{"formula": "Cu", "sg": "Fm-3m, #225", "case": "periodically ordered alloy containing 1 Li_Cu per 16 Cu lattice sites, neutral Cu15Li cell of symmetry Im-3m, in tension along [110], other stresses relaxed", "xc": "r2SCAN", "ε_trans along [001] at ε_axial = +1% [%]": -0.8, "ε_trans along [001] at ε_axial = +2.5% [%]": -2.2, "ε_trans along [001] at ε_axial = +5% [%]": -4.5, "ε_trans along [001] at ε_axial = +6.2% [%]": -5.8, "ε_trans along [001] at ε_axial = +7.5% [%]": -7.2, "ε_trans along [001] at ε_axial = +8.1% [%]": -7.9}
{"formula": "ferroelectric orthorhombic HfO2", "case": "lanthanum atom occupying a hafnium lattice site next to a lanthanum atom occupying a hafnium lattice site (La_Hf–La_Hf), charge -1, spin 1/2, about C1 symmetry, nucleus: La with 8 O at 2.22 to 3.01 Å, part of the defect, 6.37 Å from the atom with the most spin", "xc": "PBEsol on HSE06 geometries", "remark": "this charge is never the stable one; the defect's images may have set the spin's place; the electron may be partly the host's own; the isotropic part lacks core polarization", "isotropic part of the ¹³⁹La hyperfine tensor [MHz]": -0.92, "anisotropic HF constant b of ¹³⁹La (defined by A∥ = a + 2b) [MHz]": 0.53}
{"formula": "clean (110) surface of tantalum", "case": "C atom (in CH3Ga; bonded to 3 H and Ga) of reacted GaMe3 (split into CH3Ga (on Ta) and 2 × CH3 (on Ta)), coverage 0.81 per nm²", "xc": "PBEsol ΔSCF on r2SCAN+rVV10 geometries", "remark": "not checked against measurements; other products may be lower; a charge-transfer final state, so the main line may lie higher", "ΔBE(C 1s) vs. C bonded to 3 H and Ga in GaMe3(g) (adsorbate-free surface work function added) [eV]": -0.98}
{"formula": "Ga vacancy near the interface of SiO2 on the polar faces of Al0.25Ga0.75N", "case": "3.2 Å into the Al0.25Ga0.75N from interface 1, the metal face, (0001), of Al0.25Ga0.75N against SiO2, at a site bonded to 4 N", "xc": "HSE06", "remark": "one site in one model", "spin-only total magnetic moment of the supercell, charge state -3 [Bohr magnetons]": 0.00, "closest N–N distance across the vacancy at charge -3 [Å]": 3.53}
{"formula": "a single Ta adatom on W(110) under 3% of biaxial tension", "xc": "r2SCAN+rVV10", "remark": "this method missed its lab check on metal adatoms", "energy of adsorption from the free atom (negative for stable adsorption) [eV]": -7.627}
{"formula": "(101)-oriented α-cristobalite SiO2 with a single-silanol surface concentration of 4.9 × 10¹⁴ cm⁻²", "case": "C atom (in C9H24N3O3Zr; bonded to 3 H and N; one of 3 alike) of the adsorbed product of the step O-Zr(NEtMe)3* + O3 → O-Zr(NEtMe)2(NMeCHMe-OOOH)* (earlier: Zr(NEtMe)4 binds at O-H and loses NEtMe as HNEtMe), coverage 0.61 per nm²", "xc": "r2SCAN+rVV10", "remark": "the product may have lower forms", "shortest C–H bond length [Å]": 1.09, "distance from C to its farthest bonded H neighbor [Å]": 1.10, "d(C–N) [Å]": 1.46, "height above the topmost non-hydrogen atom of the adsorbate-free surface [Å]": 3.8}
{"formula": "CdF2(111)", "case": "reaction Cd(CO)2* + 2 F* → Cd vacancy + CdF2(CO)2(g) at a top Cd atom (originally bonded to 7 F), 1.50 nm² cell", "xc": "HSE06-D3(BJ)//r2SCAN+rVV10", "remark": "not checked against measurements; a state may be metastable", "desorption energy of the volatile etch product [eV]": 2.32}
{"formula": "ordered Hf0.5Zr0.5O2", "sg": "Pc, #7", "case": "missing hafnium atom (v_Hf), net spin 0 μB at charge 0 and 1 μB at charge -1", "xc": "HSE06", "remark": "the same atoms are lower as another defect; a lower electronic state was found; the host also self-traps holes; such energies were too low in their lab check", "vertical optical ionization energy, hole to the valence band, initial charge state 0 [eV]": 5.57}